| compound | symmetry | system | theory | remark | result | measured |
|---|---|---|---|---|---|---|
| Ga3AlP2Bi2 | R3m | - | r2SCAN meta-GGA | - | crystallographic density D_x 5.741 g/cm3; average nearest-neighbour interatomic distance 2.488 angstrom; a-axis length 4.176 angstrom; c-axis lattice parameter 41.15 angstrom; mean bond length between the Bi site and its 4 nearest neighbours 2.668 angstrom | - |
| LiLaNI | R3m | - | DFT (PBEsol) | - | crystallographic density D_x 5.165 g/cm3; average nearest-neighbour interatomic distance 2.227 angstrom; a-axis length 3.935 angstrom; c-axis lattice parameter 20.62 angstrom; mean bond length between the I site and its 3 nearest neighbours 2.741 angstrom | - |
| InGa5P6 | P-4m2 | - | r2SCAN meta-GGA | - | crystallographic density D_x 4.256 g/cm3; average nearest-neighbour interatomic distance 2.381 angstrom; a-axis length 3.902 angstrom; c-axis lattice parameter 16.64 angstrom; mean bond length between the P site and its 4 nearest neighbours 2.395 angstrom | - |
| Na4Au2PBi | Amm2 | - | HSE06 hybrid DFT | - | crystallographic density D_x 6.134 g/cm3; average nearest-neighbour interatomic distance 2.784 angstrom; a-axis length 5.859 angstrom; unit-cell parameter b 9.114 angstrom; c-axis lattice parameter 7.360 angstrom; mean bond length between the Bi site and its 2 nearest neighbours 2.768 angstrom | - |
| AuCrO2 | P63/mmc | - | HSE06 hybrid DFT | not the ground state | crystallographic density D_x 9.711 g/cm3; average nearest-neighbour interatomic distance 2.013 angstrom; a-axis length 3.026 angstrom; c-axis lattice parameter 12.12 angstrom; mean bond length between the Cr site and its 6 nearest neighbours 1.996 angstrom | - |
| VCr3SeS5 | P1 | - | r2SCAN meta-GGA | not the ground state | crystallographic density D_x 4.098 g/cm3; average nearest-neighbour interatomic distance 2.411 angstrom; a-axis length 6.080 angstrom; unit-cell parameter b 6.088 angstrom; c-axis lattice parameter 6.570 angstrom; mean separation ⟨d⟩ between selenium and its 4 closest neighbors 2.530 angstrom | - |
| K3YI6 | R-3 | - | HSE06 hybrid DFT | - | crystallographic density D_x 3.295 g/cm3; average nearest-neighbour interatomic distance 3.189 angstrom; a-axis length 8.883 angstrom; c-axis lattice parameter 21.41 angstrom; mean separation ⟨d⟩ between potassium and its 6 closest neighbors 3.589 angstrom | - |
| RaIn2H6 | R3m | - | r2SCAN meta-GGA | - | crystallographic density D_x 4.096 g/cm3; average nearest-neighbour interatomic distance 1.944 angstrom; a-axis length 5.676 angstrom; c-axis lattice parameter 20.13 angstrom; mean bond length between the In site and its 3 nearest neighbours 1.758 angstrom | - |
| NaZnSH | R-3m | - | r2SCAN meta-GGA | - | crystallographic density D_x 3.054 g/cm3; average nearest-neighbour interatomic distance 2.055 angstrom; a-axis length 3.776 angstrom; c-axis lattice parameter 32.08 angstrom; mean bond length between the S site and its 3 nearest neighbours 2.361 angstrom | - |
| Pt3Pd3Ag3In2Ga | Cmm2 | - | DFT (PBEsol) | - | crystallographic density D_x 13.28 g/cm3; average nearest-neighbour interatomic distance 2.704 angstrom; a-axis length 4.204 angstrom; unit-cell parameter b 12.54 angstrom; c-axis lattice parameter 7.245 angstrom; mean separation ⟨d⟩ between gallium and its 12 closest neighbors 2.779 angstrom | - |
| TaNb2Mo3 | Cmmm | - | r2SCAN meta-GGA | - | crystallographic density D_x 10.87 g/cm3; average nearest-neighbour interatomic distance 2.783 angstrom; a-axis length 4.553 angstrom; unit-cell parameter b 13.66 angstrom; c-axis lattice parameter 3.216 angstrom; mean bond length between the Ta site and its 8 nearest neighbours 2.789 angstrom | - |
| KNaSrSn | F-43m | - | r2SCAN meta-GGA | - | crystallographic density D_x 3.349 g/cm3; average nearest-neighbour interatomic distance 3.510 angstrom; a-axis length 8.105 angstrom; mean bond length between the Sr site and its 8 nearest neighbours 3.510 angstrom | - |
| La4SeS3Cl4 | Pm | - | r2SCAN meta-GGA | - | crystallographic density D_x 4.949 g/cm3; average nearest-neighbour interatomic distance 2.927 angstrom; a-axis length 7.501 angstrom; unit-cell parameter b 4.315 angstrom; c-axis lattice parameter 9.044 angstrom; lattice angle β of the conventional cell 90.18 deg | - |
| SrPdZnAl2 | I4mm | - | r2SCAN meta-GGA | - | crystallographic density D_x 5.106 g/cm3; average nearest-neighbour interatomic distance 2.697 angstrom; a-axis length 4.278 angstrom; c-axis lattice parameter 11.14 angstrom; mean bond length between the Pd site and its 5 nearest neighbours 2.552 angstrom | - |
| HfNb2Te6 | P-31m | - | r²SCAN+D3(BJ) | - | crystallographic density D_x 7.488 g/cm3; average nearest-neighbour interatomic distance 2.816 angstrom; a-axis length 6.518 angstrom; c-axis lattice parameter 6.810 angstrom; mean separation ⟨d⟩ between hafnium and its 6 closest neighbors 2.842 angstrom; mean separation ⟨d⟩ between niobium and its 6 closest neighbors 2.813 angstrom | - |
| AuCu4 | I4/m | - | r2SCAN meta-GGA | - | crystallographic density D_x 11.76 g/cm3; average nearest-neighbour interatomic distance 2.548 angstrom; a-axis length 5.872 angstrom; c-axis lattice parameter 3.696 angstrom; mean bond length between the Au site and its 12 nearest neighbours 2.639 angstrom | - |
| KVI3 | P63/mmc | - | HSE06 hybrid DFT | not the ground state | crystallographic density D_x 3.984 g/cm3; average nearest-neighbour interatomic distance 3.093 angstrom; a-axis length 8.065 angstrom; c-axis lattice parameter 6.967 angstrom; mean bond length between the K site and its 12 nearest neighbours 4.129 angstrom | - |
| BaAl2Se4 | I422 | - | r2SCAN meta-GGA | - | crystallographic density D_x 4.130 g/cm3; average nearest-neighbour interatomic distance 2.544 angstrom; a-axis length 8.125 angstrom; c-axis lattice parameter 6.179 angstrom; mean bond length between the Ba site and its 8 nearest neighbours 3.423 angstrom | BaAl2Se4 (P4/nnc): density = 4.18 g/cm³ (directly measured density) |
| IrPt | P4/nmm | - | r2SCAN meta-GGA | - | crystallographic density D_x 21.68 g/cm3; average nearest-neighbour interatomic distance 2.703 angstrom; a-axis length 2.748 angstrom; c-axis lattice parameter 7.859 angstrom; mean bond length between the Ir site and its 12 nearest neighbours 2.727 angstrom | - |
| Ca2NiRh | Immm | - | r2SCAN meta-GGA | - | crystallographic density D_x 5.144 g/cm3; average nearest-neighbour interatomic distance 2.935 angstrom; mean separation ⟨d⟩ between rhodium and its 8 closest neighbors 2.937 angstrom | - |
| La3O4Cl | P4/mmm | - | r2SCAN meta-GGA | - | crystallographic density D_x 5.495 g/cm3; average nearest-neighbour interatomic distance 2.484 angstrom; a-axis length 4.083 angstrom; c-axis lattice parameter 9.356 angstrom; mean bond length between the Cl site and its 20 nearest neighbours 3.771 angstrom | - |
| B2 MnPd | Pm-3m | +1.2% biaxial strain in the (001) plane | r2SCAN meta-GGA | not the ground state | crystallographic density D_x 8.966 g/cm3; average nearest-neighbour interatomic distance 2.689 angstrom; d_min(Pd–first shell) 2.689 angstrom; longest center-to-vertex distance in the Pd coordination polyhedron 2.689 angstrom; perpendicular strain ε_⊥ along the (001) normal -3.058 % | - |
| BaSrAg2PAs | Imm2 | - | r2SCAN meta-GGA | - | crystallographic density D_x 5.901 g/cm3; average nearest-neighbour interatomic distance 2.848 angstrom; a-axis length 4.521 angstrom; unit-cell parameter b 17.35 angstrom; c-axis lattice parameter 7.842 angstrom; mean separation ⟨d⟩ between strontium and its 12 closest neighbors 3.386 angstrom | - |
| Ge3N4 | I-43d | - | r2SCAN meta-GGA | - | crystallographic density D_x 5.771 g/cm3; average nearest-neighbour interatomic distance 1.846 angstrom; a-axis length 6.806 angstrom; mean bond length between the Ge site and its 8 nearest neighbours 2.514 angstrom | Ge3N4 (rhombohedral, R-3): density = 5.25 g/cm³ (pycnometry) |